Simulation summary

According to r2SCAN meta-GGA, Pb on the Ti site in tetragonal Ti4HfN4 (I4/m) (on 1 of 16 sublattice sites) has a density of electronic states g(E) within roughly 0.4 eV on either side of the Fermi level of 0.460 states/eV per atom.